Simulation summary

compound & symmetry & case & method & result \\
\hline
monoclinic Sc2Rh3Al9 & No. 15 & (100) facet & r²SCAN & surface energy per unit area 1.9 J/m^2 \\
monoclinic Sr2LaV2O7 & No. 12 & - & r²SCAN & density 5.79 g/cc; ΔE vs. competing phases -10 meV atom⁻¹; cohesion energy 6.23 eV atom⁻¹ \\